Simulation summary

DD-RSH-CAM run on KCaAs (space group P4/nmm) finished: calculated minimum direct energy gap = 2.517 eV
GLLB-SC run on zinc-blende BeS, -1% isotropic strain within the (110) plane finished: calculated minimum direct energy gap = 7.350 eV